DFT results

r2SCAN+rVV10 gives a neutral sulfur vacancy defect (VS) (site 8 of 8) in ZrWMo2S8 [P3m1] (36-atom cell, chemical potentials of the pure elements) an energy of formation of 2.69 eV.
HSE06 hybrid DFT predicts that a neutral selenium vacancy defect (VSe) (site 3 of 3) in Zn7Se6Te [Imm2] (28-atom cell, chemical potentials of the pure elements) (remark: doubtful: it includes the strain energy of another functional's geometry) has an energy of formation of 3.70 eV.
HSE06 hybrid DFT predicts that a neutral gallium antisite on the copper site (GaCu) in TaRhCuGa [F-43m] (32-atom cell, chemical potentials of the pure elements) (remark: doubtful: it includes the strain energy of another functional's geometry) has an energy of formation of 0.70 eV.
HSE06 hybrid DFT gives a neutral silver antisite on the lanthanum site (AgLa) in La2Ni3AgSi4 [P-4m2] (30-atom cell, chemical potentials of the pure elements) (remark: doubtful: it includes the strain energy of another functional's geometry) an energy of formation of 4.30 eV.
DFT (PBEsol) gives a neutral Pb vacancy (site 3 of 3) in Pb6CdTe7 [I4/mmm] (28-atom cell, from the pure elements) an energy of formation of 2.32 eV.
DFT-LDA predicts that a neutral oxygen vacancy defect (VO) (site 6 of 8) in Mg2CdZnO4 [Pm] (64-atom cell, chemical potentials of the pure elements) (remark: doubtful: it includes the strain energy of another functional's geometry) has an energy of formation of 4.99 eV.
SevenNet-0+D3(BJ) (machine-learned potential) predicts that a neutral hafnium antisite on the zirconium site (HfZr) (site 2 of 2) in Hf2Zr2TiS10 [Cm] (30-atom cell, chemical potentials of the pure elements) has an energy of formation of -0.25 eV.
HSE06 hybrid DFT predicts that a neutral phosphorus vacancy defect (VP) in Na2AgPO4 [I-42m] (32-atom cell, chemical potentials of the pure elements) (remark: doubtful: it includes the strain energy of another functional's geometry) has an energy of formation of 13.47 eV.
DFT (PBEsol) gives a neutral Cs vacancy in Cs2NiCl5 [I4mm] (32-atom cell, from the pure elements) an energy of formation of 4.84 eV.
r2SCAN meta-GGA gives a neutral Te vacancy (next to 3 Pb and 3 Sn) in Pb4SnSTe4 [C2/m] (30-atom cell, from the pure elements) an energy of formation of 2.25 eV.
DFT (PBEsol) gives a neutral barium vacancy defect (VBa) in BaSrZn2 [P4/mmm] (32-atom cell, chemical potentials of the pure elements) an energy of formation of 1.98 eV.
rVV10 predicts that a neutral Sn vacancy (site 1 of 3) in PbSn3S4 [Pm] (32-atom cell, from the pure elements) has an energy of formation of 2.25 eV.
HSE06 hybrid DFT predicts that a neutral Mo vacancy (site 1 of 2) in NbWMo2C2 [P21] (24-atom cell, from the pure elements) (remark: doubtful: it includes the strain energy of another functional's geometry) has an energy of formation of 3.42 eV.
HSE06 hybrid DFT predicts that a neutral indium antisite on the yttrium site (InY) (8-fold site) in Y3ScIn4 [P4/mmm] (32-atom cell, chemical potentials of the pure elements) (remark: doubtful: it includes the strain energy of another functional's geometry) has an energy of formation of 1.16 eV.
SevenNet-0 (machine-learned potential) gives a neutral aluminum vacancy defect (VAl) (next to 4 Al, 1 Nb and 7 Ti) in Ti5NbAl6 [Immm] (36-atom cell, chemical potentials of the pure elements) an energy of formation of 2.40 eV.
HSE06 hybrid DFT predicts that neutral hydrogen at an interstitial site (H_i) in Mo2CSi [P-6m2] (36-atom cell, chemical potentials of the pure elements) (remark: doubtful: it includes the strain energy of another functional's geometry) has an energy of formation of 0.14 eV.
DFT (PBEsol) gives neutral oxygen at an interstitial site (O_i) in Pb3CdSn2Te6 [Pm] (24-atom cell, chemical potentials of the pure elements) an energy of formation of -0.28 eV.
DFT (PBEsol) predicts that neutral carbon at an interstitial site (C_i) in Ti6AuAs2 [P31m] (27-atom cell, chemical potentials of the pure elements) has an energy of formation of 0.86 eV.
HSE06 hybrid DFT predicts that a neutral molybdenum vacancy defect (VMo) in ZrTaMo2S8 [P-6m2] (36-atom cell, chemical potentials of the pure elements) (remark: doubtful: it includes the strain energy of another functional's geometry) has an energy of formation of 6.21 eV.
DFT (PBEsol) gives a neutral native sulfur interstitial (S_i) in FeSeS [P21/c] (24-atom cell, chemical potentials of the pure elements) an energy of formation of 4.72 eV.
r2SCAN+SOC gives a neutral palladium antisite on the magnesium site (PdMg) in Mg2Sc3Pd3 [P63/mcm] (32-atom cell, chemical potentials of the pure elements) (remark: doubtful: it includes the strain energy of another functional's geometry) an energy of formation of -0.49 eV.
HSE06 hybrid DFT gives a neutral B interstitial in Pd2In [C2/m] (36-atom cell, Pd-rich) (remark: doubtful: it includes the strain energy of another functional's geometry) an energy of formation of 0.99 eV.
r2SCAN meta-GGA predicts that a neutral gallium vacancy defect (VGa) (site 1 of 2) in MgGa2Se2Te2 [P1] (35-atom cell, chemical potentials of the pure elements) has an energy of formation of 2.88 eV.
PET-OMat-S (machine-learned potential) predicts that a neutral aluminum antisite on the phosphorus site (AlP) (next to 4 Al) in GaAl5P2As4 [P3m1] (48-atom cell, chemical potentials of the pure elements) has an energy of formation of 3.71 eV.
DFT-LDA gives a neutral S vacancy (site 4 of 4) in CdS [R3m] (32-atom cell, Cd-rich) an energy of formation of 1.75 eV.
r2SCAN+D3(BJ) gives a neutral arsenic antisite on the sulfur site (AsS) (6-fold site) in Bi4As2S3 [P-3m1] (36-atom cell, chemical potentials of the pure elements) an energy of formation of 1.69 eV.
TM gives a neutral copper vacancy defect (VCu) (next to 4 Al and 8 Pt) in Pt3Cu2Al3 [P4mm] (32-atom cell, chemical potentials of the pure elements) (remark: doubtful: it includes the strain energy of another functional's geometry) an energy of formation of 1.08 eV.
vdW-DF-C09 predicts that neutral oxygen at an interstitial site (O_i) in Y2In3Al3N8 [P-4] (32-atom cell, chemical potentials of the pure elements) (remark: doubtful: it includes the strain energy of another functional's geometry) has an energy of formation of -0.78 eV.
r2SCAN+D4 predicts that a neutral native sulfur interstitial (S_i) in BSF [P21/m] (24-atom cell, chemical potentials of the pure elements) (remark: doubtful: it includes the strain energy of another functional's geometry) has an energy of formation of 1.69 eV.
rev-vdW-DF2 gives a neutral nickel vacancy defect (VNi) (5-fold site) in Ni2HfGe2 [P4/nmm] (40-atom cell, chemical potentials of the pure elements) (remark: doubtful: it includes the strain energy of another functional's geometry) an energy of formation of 0.93 eV.
HSE06 hybrid DFT gives a neutral zirconium vacancy defect (VZr) (3-fold site) in Zr4GaN3 [P63/mmc] (48-atom cell, chemical potentials of the pure elements) (remark: doubtful: it includes the strain energy of another functional's geometry) an energy of formation of 3.73 eV.
HSE06 hybrid DFT predicts that neutral copper at an interstitial site (Cu_i) in Li2InAlSe4 [I-42m] (40-atom cell, chemical potentials of the pure elements) (remark: doubtful: it includes the strain energy of another functional's geometry) has an energy of formation of 1.67 eV.